DFT results

[r2SCAN+rVV10] KNaMn2O4 (C2/m): net spin moment = 0.00 μ_B/atom